DFT results

Compound; Symmetry; System; Method; Remark; Result
ZrC; Fm-3m; in tension along [100], other stresses relaxed; r²SCAN; past the first instability in r2SCAN; "lowest phonon frequency (over a small supercell's wavevectors without the translations, negative if imaginary, at 10% tensile strain) -2.63 THz; lowest phonon frequency (over a small supercell's wavevectors without the translations, negative if imaginary, at 15% tensile strain) -5.74 THz"
HfO₂ (hafnium dioxide); Pca2₁; polar orthorhombic phase (b < c < a), tension in the [010] direction, other stresses zero; r²SCAN; -; lowest phonon frequency (over a small supercell's wavevectors without the translations, negative if imaginary, at 15% tensile strain) 0.65 THz
CoAl (cobalt aluminide); Pm3̄m; uniaxial deformation normal to the (110) planes, Poisson effect suppressed; r²SCAN; run without spin, though a magnetic state lies lower at the highest stress; lowest phonon frequency (over a small supercell's wavevectors without the translations, negative if imaginary, at 12% tensile strain) 3.69 THz
HfN; Fm-3m; in tension along [110], other stresses relaxed; r²SCAN; past the first instability in r2SCAN; "lowest phonon frequency (over a small supercell's wavevectors without the translations, negative if imaginary, at 20% tensile strain) -0.31 THz; lowest phonon frequency (over a small supercell's wavevectors without the translations, negative if imaginary, at 22.5% tensile strain) -1.75 THz"
Co; P63/mmc; in biaxial tension in (10-10), equal strains in the plane, free along its normal; PBEsol; past the first instability in PBEsol; "lowest phonon frequency (over a small supercell's wavevectors without the translations, negative if imaginary, at 8% biaxial strain) -2.34 THz; lowest phonon frequency (over a small supercell's wavevectors without the translations, negative if imaginary, at 10% biaxial strain) -3.80 THz"
PtAl₂ (platinum dialuminide); Fm3̄m; C1 (fluorite) structure, pulled along [100] with a hydrostatic tensile preload held at 2 GPa, other stresses relaxed, stress and strain net of the preload; r²SCAN; past the first instability in r2SCAN; "lowest phonon frequency (over a small supercell's wavevectors without the translations, negative if imaginary, at 10% tensile strain) 1.05 THz; lowest phonon frequency (over a small supercell's wavevectors without the translations, negative if imaginary, at 12.5% tensile strain) -0.61 THz; lowest phonon frequency (over a small supercell's wavevectors without the translations, negative if imaginary, at 20% tensile strain) -1.80 THz; lowest phonon frequency (over a small supercell's wavevectors without the translations, negative if imaginary, at 30% tensile strain) -2.06 THz; lowest phonon frequency (over a small supercell's wavevectors without the translations, negative if imaginary, at 45% tensile strain) -5.02 THz"
Pt (platinum); Fm3̄m; under uniaxial tension along [100], all other stress components relaxed; r²SCAN; a lower, probably false magnetic state was set aside; lowest phonon frequency (over a small supercell's wavevectors without the translations, negative if imaginary, at 5% tensile strain) 1.72 THz
TiAl (titanium aluminide); P4/mmm; L1_0 structure, (100) plane stretched equally in both in-plane directions, free to relax along its normal; r²SCAN; run without spin, though a magnetic state lies lower at the highest stress; lowest phonon frequency (over a small supercell's wavevectors without the translations, negative if imaginary, at 9% biaxial strain) 2.60 THz
TaSi₂ (tantalum disilicide); P6₂22; C40-type structure, fully relaxed shear deformation in the (112̄0)[0001] system; r²SCAN; -; lowest phonon frequency (of the zone-centre optical modes, negative if imaginary, at 19.2% shear strain) 2.01 THz
Ru (ruthenium metal); Fm3̄m; (111)[112̄] shear with a fixed superimposed hydrostatic pressure of 4 GPa, other stresses relaxed to their hydrostatic values, stress and strain in excess of the hydrostatic preload; r²SCAN; past the first instability in r2SCAN; "lowest phonon frequency (over a small supercell's wavevectors without the translations, negative if imaginary, at 10.5% shear strain) -1.15 THz; lowest phonon frequency (over a small supercell's wavevectors without the translations, negative if imaginary, at 14% shear strain) -3.02 THz; lowest phonon frequency (over a small supercell's wavevectors without the translations, negative if imaginary, at 21% shear strain) -5.29 THz"
LiF (lithium fluoride); Fm3̄m; fully relaxed (001)[110] shear deformation; r²SCAN; -; lowest phonon frequency (over a small supercell's wavevectors without the translations, negative if imaginary, at 21% shear strain) 3.27 THz
WC (tungsten carbide); P6̄m2; WC-type phase, hydrostatically compressed to 4 GPa, then sheared along [11̄00] on (0001), other stresses kept at their preload values, stress and strain measured from the preloaded state; r²SCAN; -; lowest phonon frequency (over a small supercell's wavevectors without the translations, negative if imaginary, at 14% shear strain) 4.00 THz
RhAl (rhodium aluminide); Pm3̄m; under uniaxial tension along [110], all other stress components relaxed; r²SCAN; -; lowest phonon frequency (over a small supercell's wavevectors without the translations, negative if imaginary, at 7.5% tensile strain) 3.02 THz
Sn; I41/amd; white-tin-type structure, in tension along [001], other stresses relaxed; r²SCAN; -; lowest phonon frequency (over a small supercell's wavevectors without the translations, negative if imaginary, at 2.5% tensile strain) 0.90 THz
TiB₂ (titanium diboride); P6/mmm; AlB₂-type phase, stretched in the [21̄1̄0] direction under uniaxial stress conditions; r²SCAN; -; "lowest phonon frequency (over a small supercell's wavevectors without the translations, negative if imaginary, at 15% tensile strain) 5.66 THz; lowest phonon frequency (over a small supercell's wavevectors without the translations, negative if imaginary, at 17.5% tensile strain) 4.90 THz"
CuI (cuprous iodide); F4̄3m; fully relaxed (111)[11̄0] shear deformation; r²SCAN; -; lowest phonon frequency (over a small supercell's wavevectors without the translations, negative if imaginary, at 35% shear strain) 0.63 THz